Calculated properties

crystal  case  method  remark  XPS chemical shift ΔE_b of the Zn 2p level relative to its mean in the defect-free film [eV]
amorphous In-Zn-O with In:Zn = 1:2  Zn atom (with a share of the trapped electrons; neighbours O at 2.00, 2.00 and 2.15 Å; nearest metal Zn at 2.35 Å; 3.92 Å from the defect) at interstitial H (charge -1; as a hydroxyl; nearest metals Zn at 2.2 Å, In at 2.5 Å, Zn at 2.5 Å, Zn at 2.6 Å and Zn at 2.7 Å)  HSE06 ΔSCF on r2SCAN geometries  not checked against measurements; a learned potential made the glass; it may ionize in a larger cell; metals trap two of the electrons, and in HSE06 such forms are almost never as stable as charge +1; includes a lasting rearrangement of the glass; without the cell's charged background, about 0.2 eV higher per unit of positive charge  0.14